Calculated properties

Fe₂Zr₃ [P4/mmm] was studied in DFT (r2SCAN), where its calculated E_g equals 0.00 eV.

Within r2SCAN+rVV10, C₆H₁₅BrN₃NaO₃ [P31c] is found to have a number of 2p electrons per carbon atom in filled states of 2.6, a centroid of the occupied C 2p PDOS (E_VBM = 0) of -5.06 eV, a number of 2p electrons per oxygen atom in filled states of 4.7, a centroid of the occupied O 2p PDOS (E_VBM = 0) of -3.71 eV, a number of 2p electrons per nitrogen atom in filled states of 4.1 and a centroid of the occupied N 2p PDOS (E_VBM = 0) of -3.81 eV.